First-principles data

Q: What does LAK give for an ordered Ga0.2Al0.8P0.8As0.2(010) slab (No. 8) (t_film = 5.8 Å)?
A: The EA is 4.92 eV.

Q: What does DFT-HSE06 give for a Lu substitutional on Y in zircon-type YVO4 (substitution level 1/6)?
A: The theoretical widest DOS gap near the Fermi level E_F is 4.588 eV and the theoretical HOMO-LUMO gap is 4.588 eV.
In the lab, undoped YVO4 (I41/amd) shows a band gap of 3.7 eV (host lattice of activated phosphor).

Task: estimate the DFT-r2SCAN result for a Mg2PtAg3O6(010) slab (No. 12) (t_film = 13.8 Å).
Answer: surface energy per unit area 1.00 J/m^2

Q: What does DFT-r2SCAN give for a Ca2Ni(001) slab (No. 63) (t_film = 6.0 Å)?
A: The work function Φ is 2.42 eV.

Q: What does DFT-HSE06 give for an Y2RhSi2(010) slab (No. 12) (t_film = 6.3 Å)?
A: The work function Φ is 3.71 eV.

Q: What does HISS give for a Si substitutional on C in Sc2CF2 (No. 164) (dopant: Si, 8.33%)?
A: The theoretical widest DOS gap near the Fermi level E_F is 1.625 eV and the theoretical HOMO-LUMO gap is 1.625 eV.

Task: estimate the DFT (LDA) result for a ZrCd3(111) slab (No. 221) (t_film = 7.5 Å).
Answer: mean density of states in a window of roughly ±0.2 eV centred on E_F 1.058 states/eV per atom

Q: What does DFT-r2SCAN give for a Cd2OS(110) slab (No. 122) (t_film = 3.9 Å)?
A: The ionization potential (IP) is 6.05 eV.

Q: What does HSEsol give for SrZn2 (No. 194)?
A: The theoretical E_gap is 0.00 eV.

Task: estimate the mBEEF result for O substituting for S (site 2 of 4) in Hf4S4SeTe3 (P3m1) (1 in 12) (remark: doubtful: it includes the strain energy of another functional's geometry).
Answer: energy of substitution -2.39 eV

Task: estimate the DFT-PBEsol result for a Pd2In(100) slab (No. 62) (t_film = 11.3 Å).
Answer: mean density of states in a window of roughly ±0.2 eV centred on E_F 0.413 states/eV per atom

Q: What does MACE-MPA-0 (machine-learned potential) give for ZrV2WN2 (Pmma)?
A: The average volume per atom is 12.0 Å³ per atom.